Computed values

Within r2SCAN, Au1 C2 Ta3 (#194) is found to have an interband contribution to ε2 at 3 eV of 13 and an interband contribution to ε2 at 5 eV of 11.
Ca3 Ga2 Pd5 (#127) was studied in r2SCAN, where its interband contribution to ε2 at 3 eV equals 4.8 and its interband contribution to ε2 at 5 eV equals 5.2.
As2 La2 Ni1 (#194) was studied in r2SCAN, where its interband contribution to ε2 at 0.5 eV equals 1.8, its interband contribution to ε2 at 0.75 eV equals 6.7, its interband contribution to ε2 at 1 eV equals 17, its interband contribution to ε2 at 1.25 eV equals 15, its interband contribution to ε2 at 1.5 eV equals 11 and its interband contribution to ε2 at 2 eV equals 18.
Ag1 Ga3 Sr1 (#107) was studied in r2SCAN, where its interband contribution to ε2 at 3 eV equals 14 and its interband contribution to ε2 at 5 eV equals 4.4.
ordered HfTa0.5Nb2.5 (#139) was studied in r2SCAN, where its interband contribution to ε2 at 3 eV equals 17 and its interband contribution to ε2 at 5 eV equals 17.
Within r2SCAN+rVV10, Cl2 La2 Se1 (#166) is found to have an interband contribution to ε2 at 0.5 eV of 5.2, an interband contribution to ε2 at 0.75 eV of 1.8, an interband contribution to ε2 at 1 eV of 1.1, an interband contribution to ε2 at 1.25 eV of 3.0, an interband contribution to ε2 at 1.5 eV of 4.8 and an interband contribution to ε2 at 2 eV of 7.3.
Al3 La2 Y1 (#65) was studied in r2SCAN, where its interband contribution to ε2 at 0.5 eV equals 7.3, its interband contribution to ε2 at 0.75 eV equals 20, its interband contribution to ε2 at 1 eV equals 35, its interband contribution to ε2 at 1.25 eV equals 46, its interband contribution to ε2 at 1.5 eV equals 42 and its interband contribution to ε2 at 2 eV equals 25.
Au6 Ca2 Y1 (#12) was studied in r2SCAN, where its interband contribution to ε2 at 0.5 eV equals 61, its interband contribution to ε2 at 0.75 eV equals 45, its interband contribution to ε2 at 1 eV equals 32, its interband contribution to ε2 at 1.25 eV equals 28, its interband contribution to ε2 at 1.5 eV equals 20 and its interband contribution to ε2 at 2 eV equals 14.
Within r2SCAN, Nb12Au3Al (Pmmm) is found to have an interband contribution to ε2 at 0.5 eV of 127, an interband contribution to ε2 at 0.75 eV of 86, an interband contribution to ε2 at 1 eV of 62, an interband contribution to ε2 at 1.25 eV of 48, an interband contribution to ε2 at 1.5 eV of 42 and an interband contribution to ε2 at 2 eV of 29.
Within r2SCAN, Cu1 Ni1 Sc2 (#123) is found to have an interband contribution to ε2 at 0.5 eV of 34, an interband contribution to ε2 at 0.75 eV of 16, an interband contribution to ε2 at 1 eV of 12, an interband contribution to ε2 at 1.25 eV of 8.7, an interband contribution to ε2 at 1.5 eV of 5.4 and an interband contribution to ε2 at 2 eV of 7.3.
Cu8 Y1 Zn3 (#156) was studied in r2SCAN, where its interband contribution to ε2 at 0.5 eV equals 171, its interband contribution to ε2 at 0.75 eV equals 69, its interband contribution to ε2 at 1 eV equals 48, its interband contribution to ε2 at 1.25 eV equals 35, its interband contribution to ε2 at 1.5 eV equals 25 and its interband contribution to ε2 at 2 eV equals 14.
Co1 Mn3 W2 (#166) was studied in r2SCAN, where its interband contribution to ε2 at 0.5 eV equals 71, its interband contribution to ε2 at 0.75 eV equals 53, its interband contribution to ε2 at 1 eV equals 46, its interband contribution to ε2 at 1.25 eV equals 44, its interband contribution to ε2 at 1.5 eV equals 39 and its interband contribution to ε2 at 2 eV equals 32.
Within r2SCAN, Ga3 Hf1 Zr5 (#193) is found to have an interband contribution to ε2 at 3 eV of 19 and an interband contribution to ε2 at 5 eV of 9.9.
Within r2SCAN, La3Ag2Zn3 (Cmcm) is found to have an interband contribution to ε2 at 0.5 eV of 103, an interband contribution to ε2 at 0.75 eV of 70, an interband contribution to ε2 at 1 eV of 49, an interband contribution to ε2 at 1.25 eV of 30, an interband contribution to ε2 at 1.5 eV of 22 and an interband contribution to ε2 at 2 eV of 14.
Within r2SCAN, Au8 Cu1 Si2 (#71) is found to have an interband contribution to ε2 at 3 eV of 8.7 and an interband contribution to ε2 at 5 eV of 5.7.
Within r2SCAN, Co5 Ge7 (#107) is found to have an interband contribution to ε2 at 0.5 eV of 20, an interband contribution to ε2 at 0.75 eV of 27, an interband contribution to ε2 at 1 eV of 37, an interband contribution to ε2 at 1.25 eV of 28, an interband contribution to ε2 at 1.5 eV of 22 and an interband contribution to ε2 at 2 eV of 19.
Within r2SCAN, Au8 Si1 Sn2 (#12) is found to have an interband contribution to ε2 at 0.5 eV of 125, an interband contribution to ε2 at 0.75 eV of 82, an interband contribution to ε2 at 1 eV of 58, an interband contribution to ε2 at 1.25 eV of 35, an interband contribution to ε2 at 1.5 eV of 26 and an interband contribution to ε2 at 2 eV of 17.
Cu2 Te3 Zr1 (#11) was studied in r2SCAN+rVV10, where its interband contribution to ε2 at 3 eV equals 13 and its interband contribution to ε2 at 5 eV equals 8.7.
W5As4 (I4/m) was studied in r2SCAN, where its interband contribution to ε2 at 0.5 eV equals 32, its interband contribution to ε2 at 0.75 eV equals 28, its interband contribution to ε2 at 1 eV equals 26, its interband contribution to ε2 at 1.25 eV equals 22, its interband contribution to ε2 at 1.5 eV equals 24 and its interband contribution to ε2 at 2 eV equals 23.
Co2 Pd1 Zr8 (#12) was studied in r2SCAN, where its interband contribution to ε2 at 3 eV equals 18 and its interband contribution to ε2 at 5 eV equals 10.
Nb1 Si1 Zr1 (#139) was studied in r2SCAN, where its interband contribution to ε2 at 3 eV equals 17 and its interband contribution to ε2 at 5 eV equals 9.6.
Within r2SCAN, Cu1 In2 Rh4 Sc1 (#123) is found to have an interband contribution to ε2 at 0.5 eV of 44, an interband contribution to ε2 at 0.75 eV of 30, an interband contribution to ε2 at 1 eV of 27, an interband contribution to ε2 at 1.25 eV of 25, an interband contribution to ε2 at 1.5 eV of 25 and an interband contribution to ε2 at 2 eV of 25.
Within r2SCAN, Cu1 Ge2 Mg3 Sc3 (#189) is found to have an interband contribution to ε2 at 3 eV of 11 and an interband contribution to ε2 at 5 eV of 8.0.
Al1 Ru2 Zr1 (#123) was studied in r2SCAN, where its interband contribution to ε2 at 3 eV equals 20 and its interband contribution to ε2 at 5 eV equals 13.